## cubic ordered CaTe₀.₇₅Se₀.₂₅ [Pm3̄m]
PET-MAD-S 1.6 (machine-learned potential) results
compression modulus: 42 GPa